Calculated properties

According to PBE, monoclinic Sb3AsTa4O16 in P2, No. 3 has a mean bond length at the As site for 2-fold coordination of 1.834 Å and a mean bond length at the Sb site for 2-fold coordination of 2.053 Å. According to r2SCAN, monoclinic CaAs3 in C2/m, No. 12 has a mean bond length at the As site for 2-fold coordination of 2.451 Å.